First-principles data

## baddeleyite-type hafnium oxide, Sn_Hf center, charge -1, spin 1/2, about C1 symmetry, nucleus: O with 3 Hf at 2.11 to 2.20 Å and 1 Sn at 2.37 Å, 2.37 Å from the atom with the most spin
r2SCAN on HSE06 geometries results
remark: this charge is never the stable one; in a test radical the isotropic part was over 25% off the all-electron value
¹⁷O Fermi contact term: -51.6 MHz
¹⁷O axial hyperfine parameter b with A∥ = a + 2b: -7.12 MHz

## alpha-alumina, N_O–C_Al pair, charge -1, spin 1/2, about C1 symmetry, nucleus: O with 1 C at 1.44 Å and 3 Al at 1.95 to 2.12 Å, 1.44 Å from the atom with the most spin
r2SCAN on HSE06 geometries results
remark: this charge is never the stable one; in a test radical the isotropic part was over 25% off the all-electron value
¹⁷O Fermi contact term: -22.7 MHz
¹⁷O axial hyperfine parameter b with A∥ = a + 2b: -10.5 MHz

## anatase (titanium dioxide), Fe_Ti center, charge 0, spin 2, about D2d symmetry, nucleus: O with 2 Ti at 1.91 to 1.95 Å and 1 Fe at 1.96 Å, 1.96 Å from the atom with the most spin, mean of 4 alike
r2SCAN on HSE06 geometries results
remark: in a test radical the isotropic part was over 25% off the all-electron value
¹⁷O Fermi contact term: -15.2 MHz
¹⁷O axial hyperfine parameter b with A∥ = a + 2b: -1.36 MHz

## tetragonal SrTiO3 in I4/mcm, vacancy of O next to a vacancy of Ti, charge -1, spin 1/2, on the O site with 4 Sr and 2 Ti at a mean 2.49 Å, about C1 symmetry, nucleus: O with 1 Ti at 2.00 Å and 4 Sr at 2.49 to 3.06 Å, with the most spin
r2SCAN on HSE06 geometries results
remark: this charge is never the stable one; some of the distortion may be the host's own; in a test radical the isotropic part was over 25% off the all-electron value
¹⁷O Fermi contact term: -79.7 MHz
¹⁷O axial hyperfine parameter b with A∥ = a + 2b: -107 MHz

## α-quartz silica, V_O–Mg_Si pair, charge +1, spin 1/2, about C1 symmetry, nucleus: O with 1 Si at 1.57 Å and 1 Mg at 1.80 Å, 3.14 Å from the atom with the most spin
hybrid DFT (HSE06) results
remark: HSE06, which gave the structure, may spread the hole too far
¹⁷O Fermi contact term: -1.30 MHz
¹⁷O axial hyperfine parameter b with A∥ = a + 2b: -4.45 MHz
¹⁷O nuclear quadrupole coupling e²Qq/h: -2.87 MHz
quadrupolar asymmetry parameter η_Q: 0.33
Voronoi atomic spin population ρ: 0.025 electrons
PAW-sphere p spin population of the atom: 0.022 electrons

## ordered Hf0.5Zr0.5O2 in Pc, Ge_Hf center, polar orthorhombic phase, Hf and Zr in alternate (001) planes, charge -1, spin 1/2, about C1 symmetry, nucleus: O with 1 Hf at 2.09 Å, 2 Zr at 2.10 to 2.22 Å and 1 Ge at 2.39 Å, 2.39 Å from the atom with the most spin
r2SCAN on HSE06 geometries results
remark: this charge is never the stable one; in a test radical the isotropic part was over 25% off the all-electron value
¹⁷O Fermi contact term: -27.6 MHz
¹⁷O axial hyperfine parameter b with A∥ = a + 2b: -6.44 MHz

## hafnon (hafnium silicate), P_Si center, charge -2, spin 1/2, about C1 symmetry, nucleus: O with 1 P at 1.80 Å and 2 Hf at 2.03 to 2.08 Å, 1.8 Å from the atom with the most spin
r2SCAN on HSE06 geometries results
remark: this charge is never the stable one; in a test radical the isotropic part was over 25% off the all-electron value
¹⁷O Fermi contact term: -124 MHz
¹⁷O axial hyperfine parameter b with A∥ = a + 2b: -19.0 MHz

## C-type yttrium oxide, V_Y center, charge 0, spin 1/2, on the Y site with 6 O at a mean 2.28 Å, about C2 symmetry, nucleus: O with 1 O at 1.32 Å and 2 Y at 2.57 to 2.61 Å, with the most spin, mean of 2 alike
PBEsol on HSE06 geometries results
¹⁷O Fermi contact term: -22.1 MHz
¹⁷O axial hyperfine parameter b with A∥ = a + 2b: -75.4 MHz
Voronoi atomic spin population ρ: 0.448 electrons

## rock-salt magnesium oxide, N_O center, charge 0, spin 1/2, about D3d symmetry, nucleus: O with 6 Mg at 2.08 to 2.11 Å, 3.01 Å from the atom with the most spin, mean of 6 alike
PBEsol on HSE06 geometries results
¹⁷O Fermi contact term: 1.65 MHz
¹⁷O axial hyperfine parameter b with A∥ = a + 2b: -0.12 MHz
¹⁷O nuclear quadrupole coupling e²Qq/h: 0.41 MHz
Voronoi atomic spin population ρ: -0.002 electrons

## β-gallium oxide, C_O–C_O pair, charge -1, spin 1/2, on the O site with 3 Ga at a mean 1.87 Å and the O site with 3 Ga at a mean 1.87 Å, about C2h symmetry, nucleus: O with 3 Ga at 1.85 to 1.94 Å, 3.39 Å from the atom with the most spin, mean of 4 alike
DD-PBE0 on HSE06 geometries results
¹⁷O Fermi contact term: -2.12 MHz
¹⁷O axial hyperfine parameter b with A∥ = a + 2b: -1.39 MHz
¹⁷O nuclear quadrupole coupling e²Qq/h: 5.30 MHz
Voronoi atomic spin population ρ: 0.007 electrons

## IGZO in P2/m, N_O–Li_Zn pair, Ga and Zn ordered in rows, charge +3, spin 1/2, on the O site with 2 Ga and 2 Zn at a mean 1.99 Å, about C1 symmetry, nucleus: O with 1 N at 1.38 Å and 2 Ga at 2.00 to 2.11 Å, 1.38 Å from the atom with the most spin
r2SCAN on HSE06 geometries results
remark: in a test radical the isotropic part was over 25% off the all-electron value
¹⁷O Fermi contact term: -20.7 MHz
¹⁷O axial hyperfine parameter b with A∥ = a + 2b: -20.4 MHz

## wurtzite zinc oxide in P63mc, V_Zn–Cu_Zn pair, charge 0, spin 3/2, about C1 symmetry, nucleus: O with 3 Zn at 2.00 to 2.01 Å, 3.89 Å from the atom with the most spin
r2SCAN on HSE06 geometries results
remark: another electronic state than HSE06's; sensitive to the k-mesh; in a test radical the isotropic part was over 25% off the all-electron value
¹⁷O Fermi contact term: -23.1 MHz
¹⁷O axial hyperfine parameter b with A∥ = a + 2b: -27.9 MHz

## cubic indium oxide, V_In–F_O pair, charge -1, spin 1/2, on the In site with 6 O at a mean 2.19 Å, about C1 symmetry, nucleus: O with 3 In at 2.17 to 2.28 Å, with the most spin
r2SCAN on HSE06 geometries results
remark: this charge is never the stable one; in a test radical the isotropic part was over 25% off the all-electron value
¹⁷O Fermi contact term: -96.5 MHz
¹⁷O axial hyperfine parameter b with A∥ = a + 2b: -119 MHz

## rutile tin dioxide, V_O–Al_Sn pair, charge +2, spin 1/2, about Cs symmetry, nucleus: O with 1 Al at 2.03 Å and 2 Sn at 2.24 to 2.26 Å, with the most spin
PBEsol on HSE06 geometries results
¹⁷O Fermi contact term: -20.5 MHz
¹⁷O axial hyperfine parameter b with A∥ = a + 2b: -72.6 MHz
¹⁷O nuclear quadrupole coupling e²Qq/h: -3.95 MHz
Voronoi atomic spin population ρ: 0.503 electrons

## sinoite (disilicon dinitride oxide), V_N–B_Si pair, charge -1, spin 1/2, about C1 symmetry, nucleus: O with 2 Si at 1.61 to 1.65 Å, 4.71 Å from the atom with the most spin
PBEsol on HSE06 geometries results
remark: this charge is never the stable one
¹⁷O Fermi contact term: -36.9 MHz
¹⁷O axial hyperfine parameter b with A∥ = a + 2b: -5.03 MHz
¹⁷O nuclear quadrupole coupling e²Qq/h: -4.60 MHz
Voronoi atomic spin population ρ: 0.037 electrons

## hexagonal germanium dioxide, N_O center, charge 0, spin 1/2, about C1 symmetry, nucleus: O with 2 Ge at 1.74 to 1.75 Å, 2.84 Å from the atom with the most spin
r2SCAN on HSE06 geometries results
remark: in a test radical the isotropic part was over 25% off the all-electron value
¹⁷O Fermi contact term: -0.70 MHz
¹⁷O axial hyperfine parameter b with A∥ = a + 2b: -3.07 MHz

## m-zirconia, V_O–V_O pair, charge -1, spin 1/2, on the O site with 4 Zr at a mean 2.21 Å and the O site with 4 Zr at a mean 2.21 Å, about Ci symmetry, nucleus: O with 3 Zr at 2.06 to 2.12 Å, 2.06 Å from the atom with the most spin, mean of 2 alike
PBEsol on HSE06 geometries results
¹⁷O Fermi contact term: 1.63 MHz
¹⁷O axial hyperfine parameter b with A∥ = a + 2b: -1.17 MHz
Voronoi atomic spin population ρ: 0.015 electrons